First-principles data

crystal, space group, method, ω_p [eV], root-mean-square Fermi velocity [×10⁵ m/s], ρ_0 × λ [×10⁻¹⁶ Ω m²], lowest plasma frequency ω_p [eV], largest principal plasma frequency [eV], ρ_0λ along the best axis [×10⁻¹⁶ Ω m²]
CuZn8, I4/mmm, DFT (r2SCAN), 9.52, 12.9, 7.37, 9.37, 9.81, 6.97
MgZr2Sn, P4/mmm, DFT (r2SCAN), 4.62, 4.63, 11.6, 4.03, 4.89, 11.0
La8Sn2Si, C2/m, DFT (r2SCAN), 2.01, 2.22, 29.2, 1.89, 2.23, 24.3
CaLa2Sc2In5, P4/mbm, DFT (r2SCAN), 2.67, 3.29, 25.1, 2.58, 2.72, 22.6
Hf4ZnC2S, P-6m2, DFT (r2SCAN), 3.63, 4.63, 18.5, 1.70, 4.28, 13.8
LuCuSb2, P4/nmm, DFT (r2SCAN), 5.17, 8.89, 18.8, 2.61, 6.06, 14.4
Zr10Ga3Bi3, P-62m, DFT (r2SCAN), 2.40, 3.14, 28.8, 2.11, 2.88, 21.3
Zr2CoCu, P4/mmm, DFT (r2SCAN), 4.52, 4.42, 11.7, 4.47, 4.61, 11.2